Calculated properties

gas-phase dissociative electron attachment e⁻ + ZrMe4 → ZrMe3⁻ + CH3
functional: PBE0-D3(BJ)//ωB97X-D3(BJ)
remark: not checked against measurements
thermochemical reaction threshold ΔE(0 K): 2.74 eV

amorphous Si4O5N2 network, one NO molecule, within a ring of 7 Si, 2 N and 5 O at a single cell's bottleneck, centred 1.81 Å from the nearest atom of the undeformed glass, tightest contact 2.17 Å from N to O
functional: r2SCAN+rVV10
remark: a learned potential made the glass; the search can miss sites where the gas takes an electron or reacts
hop length d over the migration barrier: 6.2 Å
maximum net displacement of a glass atom in the jump over the barrier: 0.2 Å
saddle-point energy of that single hop relative to its higher-energy endpoint (lower-precision settings): 1.81 eV
single-jump Ea from the more stable side (coarser settings): 2.13 eV

wurtzite-structure Al0.67Sc0.33N with 12.5% anion-site occupancy by oxygen and 4.17% charge-compensating metal-site vacancies, zero pressure, one Al30Sc16N42O6 SQS
functional: r2SCAN+rVV10
mean Z*⊥(O), perpendicular to c: -2.12 e
mean Born dynamical charge of O along [0001] or [001] (c axis): -2.71 e

the reaction AlH(N(CH3)3)* → Al(N(CH3)3)* + H* on Al/Rh-terminated RhAl(110)
functional: r2SCAN+rVV10//rev-vdW-DF2
remark: this method puts whole depositions too far uphill
reaction energy at infinite separation of the adsorbed species: -0.21 eV

amorphous SiO2 with 4.1 Si-CH3 per nm², etch step (*O)2Si(CH3)2 + H2O(g) → (*O)2Si(CH3)(OH) + CH4(g) (H2O replacing CH3), at the Si that starts bonded to O at 1.64, O at 1.65, C at 1.84 and C at 1.85 Å, whose 1.85 Å bond breaks, 1.45 nm² cell
functional: transition-state theory on HSE06-D3(BJ)//r2SCAN+rVV10 with a CCSD(T) cluster correction
remark: r2SCAN+rVV10 missed its lab check on barriers; may include the release of crowding strain; one patch of a glass that a learned potential made; one site of one small amorphous model
log10 of the rate of passage through the TS in s⁻¹ per free site from the gas-phase reactant at 1 Torr and 25 °C: -33.5
log10 of the rate of passage through the TS in s⁻¹ per free site from the gas-phase reactant at 1 Torr and 250 °C: -18.3
log10 of the rate of passage through the TS in s⁻¹ per free site from the gas-phase reactant at 1 Torr and 600 °C: -10.0
log₁₀ of the surface reaction rate constant k (s⁻¹) from the adsorbed state at 25 °C: -29.1
log₁₀ of the surface reaction rate constant k (s⁻¹) from the adsorbed state at 250 °C: -12.0
log₁₀ of the surface reaction rate constant k (s⁻¹) from the adsorbed state at 600 °C: -2.9

α-alumina, Al-site Ta, +2 charge state, 1 × 10²⁰ defects per cm³, excluding scattering by free carriers, isotropic average
functional: PBEsol (partly with r2SCAN force constants) + T-matrix and Boltzmann transport
remark: the same calculation in r2SCAN missed its lab check on dopants that give free carriers; the defect's scattering is probably a little low; may not be converged in the phonon mesh
LTC at 300 K with the defect modelled solely by changes in interatomic force constants: 30.5 W/m·K

CH3CO(ads) → CH2CO(ads) + H(ads) on the Ir(111) surface
functional: RPBE//rev-vdW-DF2
remark: not checked against measurements
reaction energy at infinite separation of the adsorbed species: 0.49 eV

loss of one H atom from adsorbed TiHF3 to the surface, forming TiF3* and H*, on Al-terminated Al3Ti(110)
functional: r2SCAN+rVV10//rev-vdW-DF2
remark: the same calculation in rev-vdW-DF2 missed its lab check
forward activation barrier from the adsorbed reactant: 0.94 eV